First-principles data

[PET-OMat-S (machine-learned potential)] rhombohedral Li2TaNbO6 in R3, neutral niobium-on-lithium antisite (site 1 of 2), relative to the pure elements, supercell of 40 atoms: formation energy = 2.53 eV
[DFT-r2SCAN] orthorhombic ordered Ge0.25Si0.75 in Pmma, neutral germanium interstitial, Si-rich limit, 32-atom supercell (remark: doubtful: a label or description may not fit the structure that was computed): formation energy = 4.25 eV
[DFT-PBE] HfAgGa2 in P4/mmm, neutral Hf-on-Ag antisite, 32-atom cell, from the pure elements: formation energy = 0.08 eV
[SCAN] L12 LaPd3 in Pm-3m, neutral Pd interstitial, 32-atom cell, Pd-rich (remark: doubtful: it includes the strain energy of another functional's geometry): formation energy = -0.38 eV
[DFT (LDA)] rock-salt ScN in Fm-3m, neutral H interstitial, 32-atom cell, Sc-rich (remark: doubtful: it includes the strain energy of another functional's geometry): formation energy = 0.40 eV
[DFT-PBEsol] TlInS2-II in R-3m, neutral indium-on-thallium antisite, relative to the pure elements, supercell of 28 atoms: formation energy = 0.30 eV
[optB88-vdW] trigonal MoTiSe2Te2 in P3m1, neutral tellurium-on-selenium antisite (next to 3 Mo), relative to the pure elements, supercell of 24 atoms (remark: doubtful: it includes the strain energy of another functional's geometry): formation energy = 0.67 eV
[PBE+D3(BJ)] rhombohedral ordered Mg0.5Zn0.5O in R3m, neutral oxygen monovacancy (next to 3 Mg and 1 Zn), relative to the pure elements, supercell of 28 atoms (remark: doubtful: it includes the strain energy of another functional's geometry): formation energy = 5.43 eV